Calculated properties

Calculations on a t-Hf0.5Zr0.5O2 (001) slab in vacuum (P42/nmc, 6 cation layers) (orientation referred to a 3.6 Å × 3.6 Å × 5.2 Å cell, cation planes alternately Hf and Zr, 2 surface O per 26 Å² on each face replaced with 2 F apiece) with r2SCAN+rVV10 (remark: not checked against measurements; the film left that phase as it relaxed, and what it became depends on the search) yield a mean d(M–F_2c) at the surface of 2.13 Å and a ⟨q_Bader⟩ of surface F_2c of -0.73 e.
With r2SCAN+rVV10, we obtain for a freestanding (001)-oriented HfO2 thin film 6 cation layers thick, cut from the ferroelectric orthorhombic Pca2_1 phase (1×2 slab, polar c axis, 1 added F⁻ at the positive face and as many F on O sites at the negative face per 52 Å² cell) (remark: not checked against measurements) an average M–F_2c bond length on the positive polar face of 2.11 Å, a mean Bader partial charge on fluorine atoms bridging 2 cations at the face toward which the polarization points of -0.74 e, an average M–O_2c bond length on the positive polar face of 1.96 Å, a mean Bader partial charge on oxygen atoms bridging 2 cations at the face toward which the polarization points of -1.23 e, an average M–O_3c bond length on the positive polar face of 2.09 Å and a mean Bader partial charge on oxygen atoms bridging 3 cations at the face toward which the polarization points of -1.33 e.